{"compound": "Ga2TeSe", "space_group": "P3m1", "method": "PBEsol+D3(BJ)", "atomic volume [Å³/atom]": 25.5}
{"compound": "In₄Se₃S", "space_group": "No. 4", "method": "PBEsol+D3", "enthalpy of formation [eV atom⁻¹]": -0.58}
{"compound": "Nb₂AsP", "space_group": "No. 7", "system": "(010) face, 14.3 Å film", "method": "PBEsol", "surface energy σ [J/m2]": 2.18}
{"compound": "CdI2-type MgI2", "space_group": "P-3m1", "system": "sheet, 2 layers", "method": "PBE+D3(BJ)", "energy of cleavage [J/m2]": 0.22}
{"compound": "Ga4TeSe2S", "space_group": "P3m1", "system": "I substituting for Te, 1 in 4", "method": "PBE+D3(BJ)", "lattice parameter a [Å]": 3.830, "lattice constant c [Å]": 15.88, "average nearest-neighbor distance at the 3-coordinate dopant site [Å]": 2.775, "volumetric strain based on volume per atom [%]": 0.434}
{"compound": "TaK₂RbO₈", "space_group": "No. 82", "method": "MACE-MPA-0 (machine-learned potential)", "enthalpy of formation [eV atom⁻¹]": -1.61}
{"compound": "GeSi₂", "space_group": "No. 44", "method": "r2SCAN", "lattice parameter a [Å]": 3.899, "length of lattice vector b [Å]": 11.68, "lattice constant c [Å]": 5.503}
{"compound": "Cd₃SSe₂", "space_group": "No. 8", "system": "neutral Cd monovacancy (V_Cd) (site 1 of 6), 36-atom cell, from the pure elements", "method": "r2SCAN+D3(BJ)", "remark": "doubtful: it includes the strain energy of another functional's geometry", "energy of formation [eV]": 4.09}